Computed values

With GGA-PBEsol, we obtain for VNbO4 in #109 (AFM stacking of FM (001) layers) (remark: doubtful) a mean density of states in a window of roughly ±0.4 eV centred on EF of 0.536 states/eV per atom.